appearance of H⁺ from gaseous Ti(O)H2 under electron impact (co-products: Ti(O)H + 2 e⁻)
functional: ωB97M-V//ωB97X-D3(BJ)
remark: not checked against measurements; unsure, as CCSD(T) disagrees
thermodynamic threshold (T = 0 K): 16.02 eV